AlW5 (space group P4/mmm)
functional: DFT (PBEsol)
bulk modulus: 265 GPa

MoRu3 (space group I4/mmm)
functional: r2SCAN meta-GGA
DOS near EF (about ±0.2 eV): 0.852 states/eV per atom
avg. Fermi velocity vF: 5.186 10⁵ m/s
Drude ħω_p (rms average over x, y and z): 7.351 eV
Drude ħω_p (ab-plane component): 7.164 eV
c-axis Drude plasma frequency: 7.712 eV
orientationally averaged ρλ figure of merit: 5.923 10⁻¹⁶ Ω m²

Mg2C3 (space group Pnnm), -3.6% biaxial strain in the (001) plane, other dimensions held
functional: r2SCAN+rVV10
energy relative to the unstrained structure: 28.33 meV/atom
mean in-plane stress σ∥ (positive = tensile): -10.70 GPa

CsF6I (space group R-3m)
functional: DFT (PBEsol)
Hill-averaged shear modulus GH: 2.87 GPa
Young's modulus (Voigt–Reuss–Hill average): 7.72 GPa
elastic stiffness coefficient c11: 14.37 GPa
elastic stiffness coefficient c12: 6.42 GPa
elastic stiffness coefficient c13: 4.92 GPa